## InGaZnO4 (R3m) with Re on 11.1% of the In sites (1.4×10²¹ cm⁻³), crystal with Ga and Zn in separate layers, periodic array of neutral dopants, at the undoped r2SCAN lattice, no spin-orbit coupling
TASK on r²SCAN geometries results
remark: the same calculation in HSE06 missed its lab check
Moss–Burstein shift from rigid-band filling of the pure host to the same electron concentration: 1.265 eV
rigid-band electron optical effective mass of the undoped host at equal carrier density: 0.476 m_0
ħω_p (unscreened, undoped host in the RBA, equal electron density): 1.99 eV